Computed values

Within RPBE on rescaled rev-vdW-DF2 geometries, O migration toward the Si-terminated (10-12) face of NbSi2 from below (the most weakly bound atom of an adsorbed layer of 4.9 O atoms/nm² (5 per cell), with the others left on the surface, from its most stable site 2.15 to 4.3 Å deep to that up to 2.15 Å deep) (remark: not checked against measurements; not the effective barrier, as the route passes a lower minimum that would trap the atom) is found to have an energy of the saddle point relative to the starting site (without zero-point energy) of 0.76 eV.